Relaxed structures from a DFT study of an N vacancy near the interface of SiO2 on GaN(1-100)

They can include metastable forms and reference structures, such as a clean host or a free molecule. Learned potentials proposed many of the starting structures, and made any amorphous part.

A periodic cell (Ga80H4N79O70Si35, charge +1), relaxed in r2SCAN:
268
Lattice="12.7344 0 0 0 10.3688 0 -0.7418 0.9081 25.2844" pbc="T T T"
N 10.889 4.7 0.411
Ga 10.905 2.726 0.582
N 4.574 4.839 0.625
Ga 10.931 7.933 0.635
Ga 1.393 8.039 0.6
N 10.853 9.886 0.633
N 1.465 10.028 0.592
Ga 1.405 2.792 0.671
N 7.709 4.61 0.692
N 1.395 4.745 0.658
Ga 7.738 8.015 0.678
Ga 4.595 2.882 0.792
Ga 4.552 8.061 0.796
N 4.625 10.014 0.821
Ga 7.733 2.697 0.934
N 7.7 9.983 0.895
Ga 12.52 0.234 1.479
Ga 9.334 5.361 1.534
Ga 12.479 5.42 1.453
N 12.512 2.184 1.563
Ga 6.17 5.425 1.644
Ga 2.967 5.478 1.581
N 9.34 7.309 1.615
N 12.545 7.371 1.576
Ga 9.349 0.208 1.711
Ga 2.987 0.28 1.68
N 2.982 2.23 1.674
N 9.406 2.152 1.719
N 2.922 7.418 1.664
N 6.163 7.369 1.678
Ga 6.152 0.265 1.829
N 6.114 2.204 1.827
N 12.501 4.78 3.337
Ga 12.509 2.818 3.399
N 2.972 4.806 3.425
N 9.342 4.771 3.411
Ga 9.345 7.969 3.448
Ga 12.525 8.003 3.404
N 12.525 9.967 3.365
Ga 9.371 2.819 3.51
Ga 2.967 2.851 3.489
N 6.154 4.8 3.489
Ga 2.944 8.023 3.485
Ga 6.162 7.999 3.51
N 9.351 9.926 3.52
N 2.967 9.979 3.493
Ga 6.151 2.851 3.597
N 6.151 9.948 3.608
Ga 1.349 5.422 4.314
Ga 10.94 5.415 4.325
Ga 1.351 0.246 4.352
Ga 4.54 0.248 4.445
Ga 7.772 0.227 4.447
Ga 10.963 0.221 4.368
N 1.356 2.2 4.369
N 7.776 2.186 4.447
N 10.962 2.176 4.404
Ga 4.548 5.441 4.384
Ga 7.767 5.421 4.382
N 1.353 7.373 4.386
N 4.543 7.386 4.413
N 7.762 7.366 4.424
N 10.95 7.365 4.373
N 4.536 2.2 4.452
Ga 1.36 2.827 6.201
Ga 10.939 2.822 6.224
N 1.361 4.782 6.174
N 4.562 4.792 6.228
N 7.758 4.788 6.233
N 10.926 4.777 6.184
Ga 1.365 8.013 6.206
Ga 4.554 8.024 6.243
Ga 10.939 8.01 6.205
N 1.366 9.967 6.203
N 10.95 9.962 6.222
Ga 4.553 2.839 6.261
Ga 7.767 2.834 6.263
Ga 7.756 8.011 6.257
N 4.545 9.972 6.272
N 7.761 9.963 6.281
N 2.947 2.192 7.144
Ga 2.951 5.427 7.099
Ga 6.16 5.431 7.143
Ga 9.355 5.421 7.142
Ga 12.508 5.416 7.105
N 12.522 7.367 7.146
Ga -0.203 10.594 7.148
Ga 2.941 10.604 7.147
N 6.162 2.201 7.165
N 9.357 2.193 7.184
N 12.52 2.182 7.154
N 2.953 7.378 7.152
N 6.14 7.383 7.177
N 9.366 7.375 7.163
Ga 6.151 10.614 7.152
Ga 9.366 10.607 7.155
Ga -0.217 2.837 8.969
Ga 9.347 2.84 9.013
Ga 2.952 2.851 8.954
Ga 6.163 2.855 8.984
N -0.226 4.801 8.966
N 2.945 4.819 8.952
N 6.16 4.812 8.997
N 9.353 4.794 8.996
Ga -0.125 7.963 8.989
Ga 2.889 7.987 8.997
Ga 6.124 8.031 9.006
Ga 9.383 8.024 8.986
N -0.184 9.926 8.999
N 2.943 9.941 8.99
N 6.141 9.978 8.985
N 9.366 9.977 9.004
Ga 1.356 5.579 9.811
N 1.372 2.171 9.86
N 4.556 2.205 9.864
N 10.943 2.197 9.939
Ga 7.767 5.424 9.928
Ga 10.932 5.419 9.939
Ga 4.543 5.462 9.869
N 7.762 7.38 9.87
Ga 1.387 10.565 9.939
Ga 4.544 10.605 9.893
Ga 7.738 10.641 9.867
Ga 10.965 10.601 9.911
N 7.74 2.229 9.951
N 4.479 7.415 9.998
N 11.004 7.377 9.959
Ga 1.39 2.945 11.596
N 1.36 4.948 11.648
Ga 4.561 2.897 11.654
N 4.545 4.861 11.687
Ga 7.776 8.06 11.653
N 4.54 10.008 11.726
N 7.725 10.006 11.671
Ga 7.715 2.871 11.805
Ga 10.94 2.874 11.764
N 7.785 4.815 11.796
N 10.9 4.816 11.796
Ga 10.992 8.014 11.784
N 1.41 9.94 11.786
N 10.976 9.968 11.762
Ga 4.553 8.083 11.862
N 2.949 2.301 12.513
N -0.14 2.193 12.593
N 9.342 2.183 12.635
Ga 6.146 5.423 12.649
Ga 2.961 5.492 12.641
N 6.232 7.38 12.623
Ga 9.322 10.625 12.574
N 6.09 2.187 12.719
Ga -0.216 5.362 12.734
N 9.342 7.467 12.672
Ga -0.191 10.615 12.672
Ga 6.147 10.592 12.668
Ga 3.006 10.715 12.704
Ga 9.338 5.472 12.816
Ga 1.401 8.332 12.84
N -0.278 7.274 12.995
N 3.103 7.434 13.262
H 9.367 2.445 13.623
O 2.817 4.522 14.135
Si 0.052 2.764 14.244
Si 2.891 2.938 14.161
O -0.213 4.337 14.246
O 5.993 4.465 14.182
O 0.139 9.428 14.182
O 6.073 9.583 14.191
O 9.156 9.854 14.185
H 2.91 10.29 14.167
Si 5.767 2.892 14.328
Si 6.377 8.016 14.273
Si 9.212 8.26 14.264
O 9.436 5.115 14.6
Si 12.139 7.999 14.601
O 1.528 2.328 14.783
O 4.271 2.437 14.813
O 7.839 7.67 14.899
O 11.716 1.826 15.02
O 5.269 7.1 15.012
Si 3.694 7.476 15.011
O 10.592 7.92 15.023
O 6.677 2.193 15.424
O 0.129 7.278 15.828
O 3.704 8.931 15.752
O 2.91 6.432 15.947
Si 9.357 4.699 16.155
O 10.333 3.445 16.438
Si 11.345 2.228 16.551
O 7.895 4.155 16.556
Si 7.265 2.707 16.84
O 8.226 1.465 17.137
O -0.031 2.723 17.256
O 9.724 5.815 17.262
O 10.749 0.964 17.351
Si 3.916 9.191 17.359
Si 0.122 7.554 17.452
O 0.457 9.135 17.544
Si 2.827 6.417 17.584
O 2.816 10.327 17.712
O 1.274 6.566 18.013
O 3.644 7.738 18.043
O 5.319 9.646 18.037
O 6.276 2.923 18.08
Si 9.351 1.05 18.178
O 3.477 5.105 18.251
O 11.503 7.306 18.267
Si 1.439 9.992 18.499
Si 10.14 6.518 18.653
Si 0.41 2.508 18.798
O 9.01 10.011 18.81
O 0.756 0.957 19.041
O 1.66 3.442 19.047
O 8.937 7.488 19.114
O 9.449 2.239 19.273
O 4.149 2.766 19.424
Si 3.108 3.986 19.381
Si 5.74 2.533 19.547
Si 5.648 9.83 19.646
O 1.813 9.015 19.702
O 11.961 2.952 19.783
Si 8.559 8.871 19.846
O 6.063 1 19.895
O 10.438 5.582 19.957
O 6.948 8.946 20.078
Si 10.596 2.381 20.416
O 4.314 9.518 20.536
O 6.398 3.411 20.743
Si 2.908 8.742 20.843
O 10.885 0.888 20.927
O 3.09 4.615 20.86
O 3.263 7.184 20.876
O 8.151 5.335 21.16
O 5.445 5.8 21.214
O 9.443 9.058 21.206
Si 9.747 5.056 21.337
O 10.052 3.466 21.476
Si 6.675 4.787 21.541
Si 3.846 5.856 21.53
O 12.07 8.971 21.768
Si 10.723 9.892 21.781
O 2.075 9.113 22.165
O 10.343 5.732 22.716
Si 0.588 9.27 22.792
O 3.462 5.8 23.112
O 0.323 10.86 23.105
O 6.682 4.676 23.164
O 10.535 10.421 23.292
O 2.636 0.89 23.837
O 8.216 11.039 23.813
O 8.265 6.601 23.938
O 5.433 11.075 23.879
Si 9.871 6.458 24.096
O 5.625 6.823 24.123
Si 1.099 1.284 24.249
Si 6.892 5.853 24.244
O 0.54 8.411 24.157
Si 9.75 1.032 24.27
O 10.098 2.597 24.353
O 0.787 2.846 24.355
Si 4.034 6.629 24.362
O 10.436 7.92 24.354
Si 6.867 1.17 24.534
Si 4.036 1.304 24.492
O 4.083 2.9 24.535
O 3.474 8.11 24.514
H 7.044 8.727 24.456
O 6.967 2.743 24.655
H 0.686 5.993 24.977

A periodic cell (Ga80H4N79O70Si35, charge +2, net moment 1 μB), relaxed in r2SCAN:
268
Lattice="12.7344 0 0 0 10.3688 0 -0.7418 0.9081 25.2844" pbc="T T T"
N 10.887 4.699 0.411
Ga 10.904 2.727 0.572
N 4.572 4.841 0.622
Ga 10.932 7.934 0.624
Ga 1.392 8.042 0.591
N 10.853 9.886 0.631
N 1.465 10.03 0.588
Ga 1.404 2.794 0.66
N 7.707 4.611 0.688
N 1.394 4.747 0.653
Ga 7.737 8.017 0.667
Ga 4.594 2.884 0.782
Ga 4.551 8.064 0.785
N 4.624 10.016 0.816
Ga 7.732 2.699 0.923
N 7.7 9.983 0.889
Ga 12.477 5.423 1.441
Ga 12.52 0.238 1.465
Ga 9.332 5.362 1.522
N 12.512 2.187 1.559
Ga 6.169 5.427 1.632
Ga 2.966 5.481 1.57
N 9.339 7.31 1.608
N 12.545 7.373 1.574
Ga 9.348 0.21 1.7
Ga 2.987 0.283 1.668
N 2.981 2.234 1.669
N 9.405 2.154 1.714
N 2.921 7.421 1.662
N 6.162 7.371 1.671
Ga 6.152 0.268 1.817
N 6.113 2.206 1.821
N 12.502 4.786 3.335
Ga 12.508 2.824 3.388
N 2.97 4.812 3.423
N 9.341 4.775 3.408
Ga 9.341 7.974 3.432
Ga 12.526 8.01 3.392
N 12.525 9.973 3.363
Ga 9.369 2.823 3.499
Ga 2.968 2.857 3.478
N 6.154 4.804 3.485
Ga 2.942 8.03 3.474
Ga 6.166 8.005 3.495
N 9.35 9.93 3.516
N 2.968 9.986 3.49
Ga 6.152 2.856 3.587
N 6.152 9.952 3.603
Ga 1.351 0.256 4.336
Ga 1.348 5.43 4.302
Ga 10.939 5.418 4.313
Ga 7.773 0.233 4.437
Ga 10.961 0.229 4.353
Ga 4.543 0.257 4.431
N 1.356 2.209 4.368
N 4.537 2.208 4.449
N 7.776 2.191 4.446
N 10.961 2.183 4.402
Ga 4.549 5.444 4.371
Ga 7.767 5.426 4.373
N 1.353 7.382 4.391
N 4.543 7.39 4.406
N 7.762 7.371 4.42
N 10.949 7.368 4.365
Ga 1.361 2.841 6.189
Ga 10.932 2.832 6.213
N 1.361 4.796 6.177
N 4.563 4.804 6.228
N 7.758 4.796 6.232
N 10.925 4.788 6.184
Ga 1.366 8.032 6.196
Ga 4.575 8.035 6.215
Ga 7.757 8.021 6.243
Ga 10.92 8.021 6.177
N 1.367 9.981 6.202
N 10.948 9.969 6.219
Ga 7.767 2.841 6.256
Ga 4.561 2.851 6.251
N 4.548 9.979 6.268
N 7.762 9.97 6.279
Ga 2.946 0.261 7.122
Ga 6.154 0.256 7.148
N 2.95 2.208 7.138
N 12.518 2.198 7.148
Ga 2.953 5.429 7.09
Ga 6.164 5.439 7.139
Ga 9.352 5.428 7.139
Ga 12.506 5.416 7.096
N 12.523 7.372 7.143
Ga -0.206 10.62 7.122
N 6.162 2.211 7.167
N 9.358 2.202 7.186
N 2.954 7.385 7.152
N 6.143 7.393 7.178
N 9.366 7.384 7.165
Ga 9.364 10.618 7.151
N 2.961 4.814 8.949
Ga 3.076 8.076 8.919
Ga 12.424 8.052 8.91
Ga -0.231 2.812 8.967
Ga 2.967 2.827 8.951
Ga 9.342 2.849 9.013
Ga 6.171 2.865 8.983
N -0.242 4.796 8.964
N 6.162 4.821 8.997
N 9.352 4.803 8.997
Ga 6.158 8.042 9.004
Ga 9.352 8.035 8.984
N -0.198 9.963 8.992
N 2.96 9.98 8.983
N 6.146 9.986 8.986
N 9.364 9.985 9.005
Ga 1.357 5.35 9.837
N 1.373 2.173 9.864
N 4.566 2.218 9.874
Ga 7.766 5.424 9.937
Ga 4.558 5.461 9.88
N 7.762 7.381 9.884
Ga 1.388 10.556 9.948
Ga 4.569 10.629 9.911
Ga 10.945 10.621 9.931
Ga 7.74 10.653 9.876
N 7.742 2.238 9.957
N 10.937 2.208 9.951
Ga 10.918 5.415 9.954
N 4.504 7.417 10.01
N 10.982 7.378 9.972
Ga 1.393 2.9 11.628
Ga 4.567 2.902 11.671
N 1.362 4.922 11.682
N 4.545 4.866 11.693
Ga 7.778 8.068 11.67
N 4.546 10.01 11.731
N 7.728 10.012 11.678
Ga 7.717 2.876 11.816
Ga 10.94 2.876 11.784
N 7.784 4.818 11.8
N 10.899 4.818 11.806
Ga 10.991 8.016 11.808
N 1.411 9.93 11.784
N 10.977 9.969 11.77
Ga 4.56 8.089 11.889
N 2.96 2.289 12.528
N -0.14 2.181 12.606
N 9.343 2.187 12.648
N 6.236 7.383 12.634
Ga 9.321 10.629 12.591
N 6.094 2.191 12.726
Ga 6.151 5.428 12.663
Ga 2.973 5.491 12.666
N 9.342 7.47 12.683
Ga -0.191 10.606 12.688
Ga 6.154 10.598 12.684
Ga 3.012 10.705 12.715
Ga -0.226 5.354 12.762
Ga 9.331 5.476 12.832
Ga 1.405 8.333 12.87
N -0.277 7.265 13.003
N 3.109 7.429 13.271
H 9.365 2.448 13.637
O 2.815 4.511 14.147
Si 2.898 2.928 14.182
O 5.983 4.467 14.187
O 0.158 9.411 14.185
O 6.071 9.583 14.198
O 9.154 9.857 14.196
H 2.9 10.261 14.171
Si 0.055 2.746 14.266
Si 5.774 2.893 14.343
O -0.221 4.318 14.261
Si 6.379 8.018 14.29
Si 9.214 8.263 14.281
O 9.405 5.13 14.609
Si 12.146 7.985 14.618
O 1.535 2.315 14.795
O 4.28 2.427 14.823
O 7.841 7.673 14.912
O 11.733 1.784 15.023
O 5.275 7.093 15.018
Si 3.701 7.469 15.034
O 10.597 7.925 15.031
O 6.698 2.199 15.425
O 0.134 7.252 15.833
O 3.71 8.928 15.757
O 2.916 6.42 15.956
Si 9.34 4.683 16.161
O 10.282 3.389 16.362
Si 11.315 2.199 16.544
O 7.876 4.162 16.586
Si 7.253 2.706 16.862
O 8.197 1.455 17.169
O 10.722 0.928 17.329
O -0.093 2.741 17.268
O 9.759 5.774 17.268
Si 3.919 9.189 17.37
Si 0.13 7.536 17.462
O 0.471 9.116 17.532
Si 2.836 6.404 17.598
O 2.819 10.326 17.71
O 1.281 6.547 18.021
O 3.644 7.733 18.046
O 5.325 9.637 18.04
O 6.239 2.918 18.08
Si 9.342 1.037 18.188
O 3.492 5.095 18.26
O 11.509 7.295 18.272
Si 1.437 9.987 18.491
Si 10.148 6.503 18.659
Si 0.398 2.508 18.796
O 9.005 10.006 18.834
O 0.736 0.951 19.009
O 1.663 3.429 19.002
O 8.94 7.476 19.1
O 9.481 2.245 19.256
Si 3.101 3.974 19.383
O 4.138 2.751 19.455
Si 5.73 2.52 19.558
O 1.809 9.02 19.703
Si 5.652 9.818 19.651
O 11.984 2.943 19.825
O 6.069 0.988 19.898
Si 8.558 8.849 19.852
O 10.44 5.571 19.965
O 6.947 8.925 20.083
Si 10.603 2.374 20.425
O 4.314 9.51 20.535
O 6.403 3.397 20.746
Si 2.906 8.738 20.841
O 10.867 0.873 20.929
O 3.056 4.611 20.858
O 3.255 7.178 20.871
O 8.145 5.332 21.159
O 5.428 5.778 21.206
O 9.443 9.027 21.213
Si 9.74 5.044 21.338
O 10.039 3.453 21.48
Si 6.669 4.779 21.536
Si 3.83 5.846 21.523
O 12.07 8.961 21.766
Si 10.718 9.875 21.781
O 2.076 9.109 22.166
O 10.336 5.72 22.719
Si 0.587 9.264 22.786
O 3.456 5.795 23.109
O 0.32 10.855 23.102
O 6.678 4.68 23.162
O 10.534 10.407 23.294
O 2.634 0.89 23.832
O 8.217 11.037 23.808
O 8.263 6.609 23.942
O 5.433 11.073 23.874
Si 9.869 6.455 24.091
O 5.621 6.829 24.124
Si 1.098 1.283 24.238
Si 6.889 5.858 24.237
O 0.539 8.407 24.154
Si 9.752 1.029 24.261
O 10.103 2.593 24.349
O 0.785 2.846 24.349
Si 4.029 6.629 24.353
O 10.444 7.913 24.354
H 7.043 8.729 24.445
Si 6.867 1.171 24.524
Si 4.036 1.305 24.482
O 4.085 2.901 24.53
O 3.465 8.108 24.511
O 6.968 2.743 24.648
H 0.685 5.997 24.971

A periodic cell (Ga80H4N79O70Si35, charge +2, net moment 1 μB), relaxed in r2SCAN:
268
Lattice="12.7344 0 0 0 10.3688 0 -0.7418 0.9081 25.2844" pbc="T T T"
N 10.889 4.701 0.41
Ga 10.905 2.728 0.572
N 4.573 4.842 0.623
Ga 10.933 7.936 0.624
Ga 1.393 8.043 0.591
N 10.854 9.888 0.63
N 1.466 10.031 0.588
Ga 1.405 2.795 0.66
N 7.709 4.612 0.689
N 1.395 4.748 0.653
Ga 7.738 8.018 0.667
Ga 4.595 2.885 0.782
Ga 4.552 8.065 0.785
N 4.625 10.017 0.816
Ga 7.732 2.7 0.924
N 7.7 9.984 0.89
Ga 12.478 5.425 1.441
Ga 12.52 0.239 1.465
Ga 9.333 5.363 1.522
N 12.513 2.188 1.559
Ga 6.17 5.428 1.632
Ga 2.967 5.482 1.57
N 9.34 7.311 1.608
N 12.546 7.375 1.574
Ga 9.349 0.212 1.699
Ga 2.988 0.285 1.668
N 2.982 2.235 1.669
N 9.406 2.155 1.714
N 2.922 7.422 1.662
N 6.163 7.372 1.671
Ga 6.152 0.269 1.817
N 6.114 2.207 1.822
N 12.502 4.787 3.335
Ga 12.508 2.825 3.387
N 2.971 4.813 3.423
N 9.341 4.776 3.408
Ga 9.342 7.975 3.432
Ga 12.527 8.011 3.392
N 12.525 9.974 3.362
Ga 9.37 2.824 3.499
Ga 2.968 2.858 3.478
N 6.155 4.805 3.485
Ga 2.943 8.031 3.474
Ga 6.166 8.006 3.494
N 9.35 9.931 3.515
N 2.968 9.987 3.49
Ga 6.153 2.857 3.587
N 6.152 9.953 3.603
Ga 1.351 0.257 4.335
Ga 1.349 5.431 4.302
Ga 10.939 5.419 4.313
Ga 7.773 0.234 4.437
Ga 10.961 0.23 4.352
Ga 4.543 0.258 4.431
N 1.356 2.21 4.367
N 4.537 2.209 4.449
N 7.776 2.192 4.445
N 10.962 2.184 4.401
Ga 4.55 5.445 4.372
Ga 7.767 5.427 4.373
N 1.354 7.382 4.391
N 4.544 7.391 4.406
N 7.763 7.372 4.419
N 10.95 7.369 4.365
Ga 1.361 2.841 6.189
Ga 10.932 2.833 6.213
N 1.361 4.797 6.176
N 4.563 4.805 6.228
N 7.758 4.797 6.232
N 10.925 4.789 6.184
Ga 1.366 8.033 6.196
Ga 4.575 8.035 6.215
Ga 7.757 8.021 6.243
Ga 10.92 8.021 6.176
N 1.367 9.981 6.202
N 10.948 9.97 6.218
Ga 7.767 2.842 6.256
Ga 4.561 2.852 6.251
N 4.548 9.98 6.268
N 7.762 9.971 6.279
Ga 2.946 0.262 7.122
Ga 6.154 0.256 7.148
N 2.95 2.209 7.138
N 12.518 2.198 7.148
Ga 2.954 5.429 7.09
Ga 6.164 5.439 7.139
Ga 9.352 5.429 7.139
Ga 12.506 5.417 7.096
N 12.522 7.373 7.142
Ga -0.206 10.621 7.122
N 6.162 2.211 7.167
N 9.357 2.203 7.186
N 2.954 7.386 7.152
N 6.143 7.393 7.178
N 9.366 7.385 7.165
Ga 9.364 10.619 7.151
N 2.96 4.815 8.949
Ga 3.077 8.077 8.919
Ga 12.423 8.052 8.91
Ga -0.232 2.813 8.966
Ga 2.966 2.827 8.951
Ga 9.341 2.849 9.013
Ga 6.17 2.865 8.983
N -0.243 4.796 8.963
N 6.162 4.822 8.998
N 9.351 4.803 8.997
Ga 6.157 8.042 9.004
Ga 9.351 8.035 8.984
N -0.199 9.963 8.991
N 2.96 9.98 8.983
N 6.146 9.986 8.986
N 9.363 9.985 9.005
Ga 1.357 5.352 9.836
N 1.372 2.174 9.864
N 4.565 2.218 9.873
N 10.936 2.208 9.95
Ga 7.766 5.424 9.937
Ga 4.557 5.461 9.88
N 7.762 7.381 9.884
Ga 1.387 10.557 9.947
Ga 4.569 10.629 9.911
Ga 10.944 10.621 9.93
Ga 7.739 10.653 9.876
N 7.741 2.239 9.957
Ga 10.918 5.416 9.953
N 4.504 7.418 10.009
N 10.981 7.379 9.971
Ga 1.39 2.901 11.628
Ga 4.566 2.902 11.671
N 1.361 4.923 11.681
N 4.545 4.866 11.694
Ga 7.777 8.067 11.67
N 4.545 10.01 11.731
N 7.726 10.012 11.677
Ga 7.716 2.875 11.817
Ga 10.938 2.877 11.782
N 7.784 4.818 11.802
N 10.899 4.818 11.805
Ga 10.99 8.016 11.808
N 1.409 9.931 11.783
N 10.975 9.969 11.769
Ga 4.559 8.089 11.89
N 2.958 2.29 12.527
N -0.143 2.182 12.605
N 9.342 2.186 12.647
N 6.235 7.382 12.633
Ga 9.32 10.629 12.591
N 6.092 2.19 12.726
Ga 6.15 5.427 12.664
Ga 2.972 5.491 12.666
N 9.341 7.469 12.683
Ga -0.192 10.607 12.686
Ga 6.153 10.597 12.685
Ga 3.011 10.705 12.714
Ga -0.226 5.356 12.761
Ga 9.332 5.475 12.833
Ga 1.404 8.334 12.87
N -0.277 7.267 13.003
N 3.108 7.43 13.27
H 9.365 2.448 13.636
O 2.813 4.511 14.147
Si 2.895 2.928 14.18
O 5.982 4.465 14.188
O 0.155 9.414 14.184
O 6.07 9.582 14.198
O 9.151 9.856 14.196
H 2.897 10.26 14.17
Si 0.051 2.748 14.265
Si 5.771 2.891 14.343
O -0.218 4.321 14.26
Si 6.378 8.016 14.29
Si 9.213 8.263 14.281
O 9.426 5.121 14.608
Si 12.144 7.988 14.618
O 1.53 2.312 14.791
O 4.276 2.426 14.822
O 7.84 7.67 14.911
O 11.721 1.795 15.024
O 5.273 7.092 15.018
Si 3.7 7.471 15.034
O 10.596 7.926 15.031
O 6.69 2.192 15.426
O 0.133 7.259 15.835
O 3.711 8.93 15.757
O 2.912 6.423 15.955
Si 9.351 4.687 16.164
O 10.312 3.413 16.401
Si 11.331 2.205 16.553
O 7.887 4.153 16.568
Si 7.263 2.701 16.855
O 8.219 1.455 17.146
O 10.738 0.94 17.348
O -0.056 2.723 17.257
O 9.743 5.792 17.267
Si 3.919 9.19 17.371
Si 0.128 7.542 17.463
O 0.467 9.123 17.536
Si 2.832 6.407 17.597
O 2.817 10.325 17.712
O 1.279 6.553 18.021
O 3.646 7.733 18.045
O 5.324 9.64 18.042
O 6.264 2.913 18.084
Si 9.345 1.037 18.186
O 3.486 5.095 18.256
O 11.505 7.3 18.271
Si 1.438 9.988 18.497
Si 10.145 6.508 18.66
Si 0.405 2.505 18.797
O 9.002 10.002 18.821
O 0.746 0.951 19.028
O 1.661 3.433 19.026
O 8.938 7.476 19.109
O 9.459 2.236 19.267
O 4.145 2.751 19.435
Si 3.106 3.974 19.383
Si 5.736 2.522 19.556
O 1.81 9.013 19.702
Si 5.651 9.82 19.654
O 11.967 2.946 19.795
O 6.068 0.989 19.902
Si 8.556 8.854 19.851
O 10.441 5.573 19.963
O 6.946 8.929 20.085
Si 10.598 2.374 20.419
O 4.313 9.509 20.537
O 6.398 3.402 20.747
Si 2.906 8.735 20.842
O 10.878 0.877 20.925
O 3.078 4.606 20.86
O 3.256 7.175 20.871
O 8.149 5.33 21.159
O 5.438 5.79 21.209
O 9.443 9.039 21.211
Si 9.744 5.045 21.337
O 10.047 3.455 21.479
Si 6.672 4.782 21.537
Si 3.839 5.847 21.525
O 12.07 8.962 21.766
Si 10.721 9.881 21.779
O 2.075 9.107 22.166
O 10.34 5.722 22.718
Si 0.587 9.264 22.787
O 3.461 5.795 23.11
O 0.321 10.855 23.102
O 6.68 4.681 23.163
O 10.536 10.412 23.292
O 2.635 0.89 23.832
O 8.218 11.038 23.809
O 8.265 6.61 23.942
O 5.434 11.073 23.875
Si 9.871 6.457 24.09
O 5.623 6.83 24.126
Si 1.099 1.284 24.238
Si 6.891 5.859 24.238
O 0.539 8.407 24.155
Si 9.753 1.031 24.26
O 10.102 2.595 24.35
O 0.785 2.846 24.349
Si 4.032 6.63 24.354
O 10.445 7.915 24.353
H 7.046 8.731 24.445
Si 6.868 1.172 24.524
Si 4.037 1.306 24.482
O 4.085 2.901 24.53
O 3.466 8.109 24.511
O 6.968 2.744 24.649
H 0.686 5.998 24.971
